compound	space group	theory	remark	result
monoclinic LaLu₅N₆	C2/m, #12	r2SCAN	-	VRH shear modulus G 127.4 GPa; VRH Young's modulus 306.5 GPa; Voigt-Reuss-Hill Poisson ratio ν_VRH 0.203; speed of sound (longitudinal, polycrystalline) 5.651 km s⁻¹; speed of sound (shear waves, polycrystal) 3.449 km s⁻¹; Debye temperature from elastic constants 468.5 K
K5RbAu2Br4	C2	r2SCAN	-	VRH shear modulus G 7.49 GPa; VRH Young's modulus 19.18 GPa; enthalpy of mixing ΔH_mix from the Immm end members Rb₃AuBr₂ and K₃AuBr₂ 1.991 meV per atom; Voigt-Reuss-Hill Poisson ratio ν_VRH 0.280; speed of sound (longitudinal, polycrystalline) 2.579 km s⁻¹; speed of sound (shear waves, polycrystal) 1.426 km s⁻¹
In6AlGaPtO8	F-43m	r2SCAN	-	VRH shear modulus G 61.17 GPa; VRH Young's modulus 161.0 GPa; enthalpy of mixing ΔH_mix from the Fm-3m end members In₆Ga₂PtO₈ and In₆Al₂PtO₈ -0.162 meV per atom; Voigt-Reuss-Hill Poisson ratio ν_VRH 0.316; speed of sound (longitudinal, polycrystalline) 5.552 km s⁻¹; speed of sound (shear waves, polycrystal) 2.878 km s⁻¹
tetragonal IrPdCo₂Si₂	P4mm, #99	SevenNet-l3i5 (machine-learned potential)	-	VRH shear modulus G 60.16 GPa; VRH Young's modulus 166.3 GPa; second-order elastic constant C11 277.6 GPa; second-order elastic constant C12 212.0 GPa; second-order elastic constant C13 205.5 GPa; second-order elastic constant C33 332.5 GPa
tetragonal Ba₂IrAuGe	P4/nmm, #129	PBEsol	-	VRH shear modulus G 15.33 GPa; VRH Young's modulus 40.62 GPa; second-order elastic constant C11 87.21 GPa; second-order elastic constant C12 36.25 GPa; second-order elastic constant C13 22.20 GPa; second-order elastic constant C33 41.54 GPa
monoclinic Co₄NiPt₄Cu	Cm, #8	EAM (force field)	-	VRH shear modulus G 51.30 GPa; VRH Young's modulus 141.7 GPa; max. Γ phonon freq. (computed cell) 294.9 cm⁻¹; enthalpy of mixing ΔH_mix from the Cm end members Co₄Ni₅Cu and Co₄Pt₅Cu -38.77 meV per atom; Voigt-Reuss-Hill Poisson ratio ν_VRH 0.381; speed of sound (longitudinal, polycrystalline) 4.181 km s⁻¹
ScCuSeS	Cm	MACE-MPA-0 (machine-learned potential)	-	VRH shear modulus G 32.21 GPa; VRH Young's modulus 84.22 GPa; max. Γ phonon freq. (computed cell) 329.2 cm⁻¹; enthalpy of mixing ΔH_mix from the P3m1 end members ScCuSe₂ and ScCuS₂ 0.738 meV per atom; Voigt-Reuss-Hill Poisson ratio ν_VRH 0.307; speed of sound (longitudinal, polycrystalline) 5.009 km s⁻¹
trigonal MgYAu₂Zn₂	P-3m1, #164	PET-MAD-S 1.6 (machine-learned potential)	-	VRH shear modulus G 34.16 GPa; VRH Young's modulus 90.37 GPa; second-order elastic constant C11 161.4 GPa; second-order elastic constant C12 85.68 GPa; second-order elastic constant C13 49.18 GPa; second-order elastic constant C33 106.0 GPa
Hf2IrCo2	P4/mbm	PET-OMat-S (machine-learned potential)	-	VRH shear modulus G 57.11 GPa; VRH Young's modulus 155.3 GPa; second-order elastic constant C11 264.4 GPa; second-order elastic constant C12 169.1 GPa; second-order elastic constant C13 148.1 GPa; second-order elastic constant C33 216.6 GPa
monoclinic ordered Cs₀.₅Rb₁.₅CdPb	Pm, #6	PET-OMat-S (machine-learned potential)	-	VRH shear modulus G 4.76 GPa; VRH Young's modulus 12.22 GPa; max. Γ phonon freq. (computed cell) 145.6 cm⁻¹; enthalpy of mixing ΔH_mix from the Cmcm end members Cs₂CdPb and Rb₂CdPb 2.018 meV per atom; Voigt-Reuss-Hill Poisson ratio ν_VRH 0.285; speed of sound (longitudinal, polycrystalline) 1.856 km s⁻¹
orthorhombic Cu₂ZnGeTe₂Se₂	Fmm2, #42	PET-MAD-S 1.6 (machine-learned potential)	-	VRH shear modulus G 25.64 GPa; VRH Young's modulus 66.89 GPa; max. Γ phonon freq. (computed cell) 233.8 cm⁻¹; enthalpy of mixing ΔH_mix from the I-42m end members Cu₂ZnGeTe₄ and Cu₂ZnGeSe₄ 17.96 meV per atom; Voigt-Reuss-Hill Poisson ratio ν_VRH 0.304; speed of sound (longitudinal, polycrystalline) 3.982 km s⁻¹
orthorhombic K₂AgAuSe₂	Amm2, #38	PBEsol	-	VRH shear modulus G 16.14 GPa; VRH Young's modulus 41.92 GPa; Voigt-Reuss-Hill Poisson ratio ν_VRH 0.299; speed of sound (longitudinal, polycrystalline) 3.167 km s⁻¹; speed of sound (shear waves, polycrystal) 1.697 km s⁻¹; Debye temperature from elastic constants 188.8 K
monoclinic In₅Ga₂P₆As	Cm, #8	MACE-MPA-0 (machine-learned potential)	-	VRH shear modulus G 30.45 GPa; VRH Young's modulus 79.47 GPa; Voigt-Reuss-Hill Poisson ratio ν_VRH 0.305; hardness (Vickers, empirical estimate) 4.597 GPa
monoclinic Fe₅Ga	C2/m, #12	MACE-MPA-0 (machine-learned potential)	-	VRH shear modulus G 78.06 GPa; VRH Young's modulus 204.7 GPa; Voigt-Reuss-Hill Poisson ratio ν_VRH 0.311; speed of sound (longitudinal, polycrystalline) 5.995 km s⁻¹; speed of sound (shear waves, polycrystal) 3.139 km s⁻¹; Debye temperature from elastic constants 454.2 K
rhombohedral Na₃WO₃F₃	R3, #146	PET-MAD-S 1.6 (machine-learned potential)	-	VRH shear modulus G 27.83 GPa; VRH Young's modulus 70.77 GPa; second-order elastic constant C11 96.50 GPa; second-order elastic constant C12 38.45 GPa; second-order elastic constant C13 31.90 GPa; second-order elastic constant C33 72.87 GPa
TaAg3Pt5	Imm2	EAM (force field)	-	VRH shear modulus G 42.33 GPa; VRH Young's modulus 118.9 GPa; max. Γ phonon freq. (computed cell) 190.8 cm⁻¹; Voigt-Reuss-Hill Poisson ratio ν_VRH 0.404; speed of sound (longitudinal, polycrystalline) 3.861 km s⁻¹; speed of sound (shear waves, polycrystal) 1.551 km s⁻¹
orthorhombic Y₂MnSe₂S₂	Imma, #74	PET-OMat-S (machine-learned potential)	-	VRH shear modulus G 22.41 GPa; VRH Young's modulus 59.51 GPa; max. Γ phonon freq. (computed cell) 286.0 cm⁻¹; enthalpy of mixing ΔH_mix from the Fd-3m end members Y₂MnS₄ and Y₂MnSe₄ 4.265 meV per atom; Voigt-Reuss-Hill Poisson ratio ν_VRH 0.328; speed of sound (longitudinal, polycrystalline) 4.592 km s⁻¹
monoclinic ordered In₀.₄Ga₀.₄Al₀.₂N	Cm, #8	GFN1-xTB (tight binding)	-	VRH shear modulus G 41.88 GPa; VRH Young's modulus 108.7 GPa; Voigt-Reuss-Hill Poisson ratio ν_VRH 0.297; hardness (Vickers, empirical estimate) 6.324 GPa
tetragonal ordered Ti₂Mo₀.₅W₀.₅Cr₃	I4/mmm, #139	MACE-MPA-0 (machine-learned potential)	-	VRH shear modulus G 53.52 GPa; VRH Young's modulus 146.6 GPa; max. Γ phonon freq. (computed cell) 283.9 cm⁻¹; enthalpy of mixing ΔH_mix from the P4/mmm end members Ti₂WCr₃ and Ti₂MoCr₃ 1.963 meV per atom; Voigt-Reuss-Hill Poisson ratio ν_VRH 0.369; speed of sound (longitudinal, polycrystalline) 5.792 km s⁻¹
tetragonal LaPbO	P4/nmm, #129	SevenNet-0 (machine-learned potential)	-	VRH shear modulus G 15.09 GPa; VRH Young's modulus 41.19 GPa; second-order elastic constant C11 87.02 GPa; second-order elastic constant C12 48.49 GPa; second-order elastic constant C13 36.74 GPa; second-order elastic constant C33 57.35 GPa
Ca2CuF8	C2/m	PBEsol	-	VRH shear modulus G 18.89 GPa; VRH Young's modulus 51.88 GPa; largest on-site spin moment 0.501 μB; Voigt-Reuss-Hill Poisson ratio ν_VRH 0.373; speed of sound (longitudinal, polycrystalline) 5.182 km s⁻¹; speed of sound (shear waves, polycrystal) 2.331 km s⁻¹
MoNi8	I4/mmm	EAM (force field)	-	VRH shear modulus G 69.33 GPa; VRH Young's modulus 183.2 GPa; second-order elastic constant C11 298.9 GPa; second-order elastic constant C12 64.22 GPa; second-order elastic constant C13 152.7 GPa; second-order elastic constant C33 198.3 GPa
MgN6	Fddd	PET-OMAD-S (machine-learned potential)	doubtful: it relaxed to a cell whose proportions differ from the given one's by over 8%	VRH shear modulus G 5.86 GPa; VRH Young's modulus 14.38 GPa; max. Γ phonon freq. (computed cell) 2277 cm⁻¹; Voigt-Reuss-Hill Poisson ratio ν_VRH 0.227; speed of sound (longitudinal, polycrystalline) 3.388 km s⁻¹; speed of sound (shear waves, polycrystal) 2.013 km s⁻¹
Au2In2SnBi	Cm	PET-MAD-S 1.6 (machine-learned potential)	-	VRH shear modulus G 9.14 GPa; VRH Young's modulus 26.16 GPa; Voigt-Reuss-Hill Poisson ratio ν_VRH 0.431; speed of sound (longitudinal, polycrystalline) 2.680 km s⁻¹; speed of sound (shear waves, polycrystal) 0.935 km s⁻¹; Debye temperature from elastic constants 108.0 K
trigonal Ni₉PbGe₂	P-3m1, #164	PBEsol	-	VRH shear modulus G 82.87 GPa; VRH Young's modulus 218.4 GPa; max. Γ phonon freq. (computed cell) 296.7 cm⁻¹; enthalpy of mixing ΔH_mix from the Pm-3m end members Ni₃Ge and Ni₃Pb 33.99 meV per atom; Voigt-Reuss-Hill Poisson ratio ν_VRH 0.318; speed of sound (longitudinal, polycrystalline) 5.458 km s⁻¹
Ta5W4Pt	P4/mmm	EAM (force field)	-	VRH shear modulus G 90.03 GPa; VRH Young's modulus 238.6 GPa; second-order elastic constant C11 318.4 GPa; second-order elastic constant C12 179.9 GPa; second-order elastic constant C13 184.1 GPa; second-order elastic constant C33 314.3 GPa
orthorhombic Ag₂AsSe₃	Imm2, #44	PET-MAD-S 1.6 (machine-learned potential)	-	VRH shear modulus G 11.33 GPa; VRH Young's modulus 31.25 GPa; Voigt-Reuss-Hill Poisson ratio ν_VRH 0.379; speed of sound (longitudinal, polycrystalline) 3.199 km s⁻¹; speed of sound (shear waves, polycrystal) 1.414 km s⁻¹; Debye temperature from elastic constants 160.9 K
monoclinic Y₆CSe₅	C2/m, #12	PET-OMat-S (machine-learned potential)	-	VRH shear modulus G 39.65 GPa; VRH Young's modulus 100.8 GPa; Voigt-Reuss-Hill Poisson ratio ν_VRH 0.272; speed of sound (longitudinal, polycrystalline) 4.726 km s⁻¹; speed of sound (shear waves, polycrystal) 2.647 km s⁻¹; Debye temperature from elastic constants 308.5 K
orthorhombic MnCoAlB₂	Amm2, #38	SevenNet-l3i5 (machine-learned potential)	-	VRH shear modulus G 89.54 GPa; VRH Young's modulus 240.6 GPa; Voigt-Reuss-Hill Poisson ratio ν_VRH 0.344; speed of sound (longitudinal, polycrystalline) 7.958 km s⁻¹; speed of sound (shear waves, polycrystal) 3.885 km s⁻¹; Debye temperature from elastic constants 622.5 K
In6Te4SeS3	P1	PET-OMat-S (machine-learned potential)	-	VRH shear modulus G 17.52 GPa; VRH Young's modulus 44.58 GPa; max. Γ phonon freq. (computed cell) 206.1 cm⁻¹; Voigt-Reuss-Hill Poisson ratio ν_VRH 0.272; speed of sound (longitudinal, polycrystalline) 3.100 km s⁻¹; speed of sound (shear waves, polycrystal) 1.735 km s⁻¹
tetragonal FeGa₄In	I4/mcm, #140	PET-OMat-S (machine-learned potential)	-	VRH shear modulus G 34.75 GPa; VRH Young's modulus 90.53 GPa; second-order elastic constant C11 138.9 GPa; second-order elastic constant C12 36.05 GPa; second-order elastic constant C13 52.27 GPa; second-order elastic constant C33 129.2 GPa
monoclinic AgGaS₂O₈	C2/m, #12	PBEsol	-	VRH shear modulus G 22.53 GPa; VRH Young's modulus 58.05 GPa; Voigt-Reuss-Hill Poisson ratio ν_VRH 0.288; speed of sound (longitudinal, polycrystalline) 4.301 km s⁻¹; speed of sound (shear waves, polycrystal) 2.347 km s⁻¹; Debye temperature from elastic constants 335.7 K